When the reaction Zn(OiPr)* + F* + iPrOH(g) → Zn(OiPr)2* + HF(g) at a top Zn atom (originally bonded to 4 F and 1 O) on fluorinated wurtzite ZnO(10-10) with 11.9 F/nm² (1.34 nm² cell) is calculated with r2SCAN+rVV10 (remark: not checked against measurements; the surface is metastable, as it has a lower form), the ΔE_rxn for the ligand-uptake step is 0.00 eV. We ran r2SCAN+rVV10 on the reaction AlH* + F* + SiH4(g) → AlH2* + SiH3F(g) at a top Al atom (originally bonded to 3 F and 3 O) on fluorinated α-Al2O3(0001), with 10.2 F per nm² (in a rebuilt form of the surface, 1.37 nm² cell) (remark: not checked against measurements; a state may be metastable; the starting site has a lower form; the surface has many rebuilt forms, and lower ones may exist) and found that its ΔE_rxn for the ligand-uptake step is 1.75 eV. When the reaction Li* + F* + HCl(g) → LiCl* + HF(g) at a top Li atom (originally bonded to 5 F) on LiF(100) (1.18 nm² cell) is calculated with RPBE//r2SCAN+rVV10 (remark: not checked against measurements), the ΔE_rxn for the ligand-uptake step is 0.45 eV. When the reaction Al(NH3)* + NH3(g) → Al(NH3)2* at a top Al atom (originally bonded to 5 F) on five-coordinate site of α-AlF₃(01-12) (1.92 nm² cell) is calculated with RPBE//r2SCAN+rVV10 (remark: not checked against measurements; a state may be metastable), the ΔE_rxn for the ligand-uptake step is 0.98 eV. When the reaction HfI3* + F* + HI(g) → HfI4* + HF(g) at a top Hf atom (originally bonded to 6 F) on amorphous HfF4 (1.39 nm² cell) is calculated with HSE06-D3(BJ)//r2SCAN+rVV10 (remark: not checked against measurements; a state may be metastable; one site of one small amorphous model), the ΔE_rxn for the ligand-uptake step is 0.79 eV. When the reaction Sr* + F* + C2H6(g) → Sr(C2H5)* + HF(g) at a top Sr atom (originally bonded to 7 F) on SrF₂(111) (1.29 nm² cell) is calculated with RPBE//r2SCAN+rVV10 (remark: not checked against measurements), the ΔE_rxn for the ligand-uptake step is 3.54 eV. We ran r2SCAN+rVV10 on the reaction SnH2* + F* + SiH4(g) → SnH3* + SiH3F(g) at a top Sn atom (originally bonded to 5 O and 1 F) on fluorinated rutile SnO₂ (110) facet with 9.3 × 10¹⁴ F atoms/cm² (1.29 nm² cell) (remark: not checked against measurements; a state may be metastable; sensitive to the slab's thickness) and found that its ΔE_rxn for the ligand-uptake step is 1.10 eV. We ran HSE06-D3(BJ)//r2SCAN+rVV10 on the reaction Al(CH3)* + F* + Al(CH3)3(g) → Al(CH3)2* + AlF(CH3)2(g) at a top Al atom (originally bonded to 4 F and 2 O) on AlOF in the amorphous phase (in a rebuilt form of the surface, 1.39 nm² cell) (remark: not checked against measurements; a state may be metastable; one site of one small amorphous model) and found that its ΔE_rxn for the ligand-uptake step is 0.72 eV.